rock salt NiO (double counting: following, kelvin: 600) was studied in r2SCAN+DMFT at 600 K, where its magnetic ions' share of the states at the poorer edge of the gap by DMFT, taken as 0 if there is no gap or a wide band sets it equals 0.00 %.

LiLa2MoO6 (space group P21/c) (double counting: following, kelvin: 600) was studied in PBEsol+DMFT at 600 K, where its magnetic ions' share of the states at the poorer edge of the gap by DMFT, taken as 0 if there is no gap or a wide band sets it equals 0.00 %.